When tetragonal NiCoZrSi2 (space group I-4m2) is calculated with PBEsol+DMFT, the largest lasting moment of a d shell in the paramagnet is 0.386 μB, the largest instantaneous moment of a d shell is 1.379 μB and the mass enhancement of the quasiparticles is 1.466.